[revPBE] zircon-type CrCaO4, -0.75% (001) biaxial strain: electron band mass = 1.47 m_e